{"formula": "La2RhTe", "sg": "#166", "xc": "r2SCAN+rVV10", "interband ε2 averaged over 800–2500 nm": 6.8}
{"formula": "Sc6Sb5Se", "sg": "C2/m", "xc": "r2SCAN", "incompressibility [GPa]": 72}